DFT-r2SCAN predicts that Ti5PtSb2 [I4/mcm] has an electrons per atom (filled shells, Ti 3d) of 3.0, a band centre from the Fermi level (filled shells, Ti 3d) of -1.56 eV, an electrons per atom (filled shells, Pt 5d) of 8.8, a band centre from the Fermi level (filled shells, Pt 5d) of -4.20 eV, an electrons per atom (filled shells, Sb 5s) of 1.5 and a band centre from the Fermi level (filled shells, Sb 5s) of -10.49 eV.
r²SCAN+rVV10 gives BiZr$_3$Te [P2$_1$/m, no. 11] a mean Bader charge (Zr) of 0.86 e, a mean Bader charge (Bi) of -1.34 e and a mean Bader charge (Te) of -1.23 e.
DFT-HSE06 predicts that Cs2BaCu2H6 [C2/m] has a calculated band gap of 2.39 eV.
DFT-r2SCAN predicts that C15b Ni$_4$MgGd has a volume of 14.1 Å³ per atom.
DFT-r2SCAN gives ZrSb4O12 [I4/mmm] an elastic constant (C11) of 331 GPa, an elastic constant (C12) of 99.8 GPa, an elastic constant (C13) of 47.1 GPa, an elastic constant (C33) of 419 GPa, an elastic constant (C44) of 85.7 GPa and an elastic constant (C66) of 88.1 GPa.
r²SCAN shifted to the HSE06 gap predicts that PdSi$_3$P$_4$ [I-42m, no. 121] has a refractive index at long wavelengths of 3.84, an electronic permittivity of 14.7, a refractive index at 589 nm of 4.81, a birefringence at long wavelengths of 0.168, a birefringence at 589 nm of 0.571 and an onset of direct absorption at 1 per μm of 1.46 eV.
DFT-r2SCAN predicts that Rh6Zn5Sn [Cmmm] has an elastic constant (C44) of 108 GPa, an elastic constant (C55) of 109 GPa and an elastic constant (C66) of 59.8 GPa.
r²SCAN + spin-orbit coupling gives BeRb$_2$Po$_2$ [Ibam, no. 72] a valence spin splitting of 0.00 meV, a valence spin splitting coefficient α of 0.00 eV Å, a conduction spin splitting of 0.00 meV and a conduction spin splitting coefficient α of 0.00 eV Å.
r²SCAN + spin-orbit coupling gives GaMgBO$_4$ [Cmcm, no. 63] a valence spin splitting of 0.00 meV, a valence spin splitting coefficient α of 0.00 eV Å, a conduction spin splitting of 0.00 meV and a conduction spin splitting coefficient α of 0.00 eV Å.
r²SCAN+rVV10 shifted to the HSE06 gap predicts that CdK$_2$Te$_2$ [Ibam, no. 72] has a refractive index at 589 nm (along a) of 2.36, a refractive index at 589 nm (along b) of 2.38 and a refractive index at 589 nm (along c) of 2.47.
r²SCAN+rVV10 predicts that Tl$_3$NaRb$_4$Br$_8$ [R-3m, no. 166] has an energy of formation of -1.54 eV per atom.
DFT-r2SCAN predicts that AgLuO$_2$ [P6$_3$/mmc, no. 194] has an energy above hull of 0.0 meV/atom, a cohesive energy of 5.69 eV/atom and a density of 8.38 g/cm³.
r²SCAN+U+rVV10 shifted to the HSE06 gap predicts that RbFe2AuBr8 [P-1] has a calculated onset above band gap of 0.01 eV, an onset of direct absorption at 10 per μm of 2.57 eV, a direct absorption at 589 nm of 0.00 per μm and an efficiency of an ideal solar cell 0.5 μm thick by direct absorption of 15.1 %.
r²SCAN + spin-orbit coupling predicts that ordered Ba$_{0.5}$Ca$_{0.5}$Ga$_2$O$_4$ [Imm2, no. 44] has a valence spin splitting of 2 meV and a conduction spin splitting of 0.00 meV.
DFT-r2SCAN predicts that LaIr2Si [I41/amd] has a plasma frequency of 2.17 eV, a rms Fermi velocity of 3.13 ×10⁵ m/s, a resistivity times mean free path of 34.5 ×10⁻¹⁶ Ω m², a lowest plasma frequency of 1.87 eV, a highest plasma frequency of 2.30 eV and a resistivity times mean free path along best axis of 30.6 ×10⁻¹⁶ Ω m².
r²SCAN+rVV10 predicts that PbHgIn2I4 [C2/m] has an electron mass (along b) of 0.30 m_e, an electron mass (at 10° from a) of 0.32 m_e and an electron mass (at 10° from the normal to the ab plane) of 0.37 m_e.